Within r2SCAN, C2TaW (P3m1, trigonal) is found to have a bulk resistivity × MFP, basal plane of 17.65 10⁻¹⁶ Ω m² and a ρ0 × λ (∥ c) of 6.671 10⁻¹⁶ Ω m².
Al3P2Sb (I-4m2, tetragonal) ((001) biaxial strain, ε = +0.8%) was studied in PBE+D3, where its E_strained − E_unstrained equals 0.999 meV/atom and its average in-plane stress (tensile positive) equals 0.855 GPa.
antifluorite Li2Te was studied in PBEsol, where its hole effective mass mh* harmonically averaged over directions equals 0.448 m_e and its Γ-point frequency of the computational cell's topmost phonon branch equals 399.1 cm⁻¹.
Within LDA, HfSi2Ti (P4/mmm, tetragonal) is found to have an E_form of -0.51 eV/atom.